crystal & system & method & remark & formation energy referenced to gas-phase H2 [eV] \\
\hline
atomic H adsorbed on Ru(0001) precovered with 1.3 PhEt per nm² & 1.59 nm² cell, PhEt: ethylbenzene & r²SCAN+rVV10//rev-vdW-DF2 & the same calculation in rev-vdW-DF2 missed its lab check on clean surfaces & -0.69 \\